crystal, space group, system, method, result, lab value
rock-salt NaF, Fm-3m, -1.5% biaxial strain in the (111) plane, HSEsol, calculated energy band gap 8.63 eV, unstrained NaF (Fm-3m): band gap 11.5 eV (approximate value)
ZnBr3 (zinc bromide), "C2, no. 5", -, HSE12, "calculated Eg (direct) 4.115 eV; hole conductivity effective mass (directional harmonic mean) 2.620 m_0; G_Hill 3.34 GPa; E_VRH 7.89 GPa; Poisson's ratio from the Hill-averaged bulk and shear moduli 0.183; speed of sound (longitudinal, polycrystalline) 1.575 km s⁻¹", -
HfRuI6 (hafnium ruthenium iodide), "P-31m, no. 162", under biaxial strain of -0.75% in the (0001) plane, HSE06+D3, wavenumber of the lowest-lying optical phonon at the Brillouin zone centre (negative if imaginary) -32.60 1/cm, -
KNa2POS3, Cm, +4.5% biaxial strain in the (001) plane, r²SCAN, cell volume per atom 22.1 Å³ per atom, -
Mo3C2 (molybdenum carbide), "R-3c, no. 167", -, LDA, electronic DOS in a window of about ±0.2 eV centered on the Fermi energy 0.743 states/eV per atom, -
NaLuSb2O6, "R3, no. 146", -, r²SCAN, wavenumber of the lowest-lying optical phonon at the Brillouin zone centre (negative if imaginary) 96.37 1/cm; mean high-frequency relative permittivity 4.151; long-wavelength refractive index n∞ averaged over polarisation directions 2.038, -
Sn4TiS4Se6, "P3m1, no. 156", under biaxial strain of +2.25% in the (0001) plane, r²SCAN+D3(BJ), cell volume per atom 24.8 Å³ per atom, -
Sc-Pd-Ga compound Sc3Pd2Ga, "P4/mmm, no. 123", -, r²SCAN, formation enthalpy -0.85 eV per atom, -
Sr4SbCl5, "Immm, no. 71", -, r²SCAN, wavenumber of the lowest-lying optical phonon at the Brillouin zone centre (negative if imaginary) 47.89 1/cm; mean high-frequency relative permittivity 3.623; long-wavelength refractive index n∞ averaged over polarisation directions 1.903, -
ordered BaCdZn0.5Hg0.5Au2, "C222, no. 21", -, GGA-PBEsol, compression modulus 63 GPa, -
Ba-Ca-Zn-Ag compound BaCaZnAg, "Amm2, no. 38", -, GGA-PBEsol, electrical resistivity at 300 K 31.5 μΩ-cm, -
SiBr2Cl, "C2/m, no. 12", external pressure of 2 GPa, G0W0+BSE, electron–hole binding energy of the lowest direct excitonic state 1.258 eV; E_opt (first bright exciton) 5.720 eV; refractive index at 589 nm including excitonic effects 1.900, -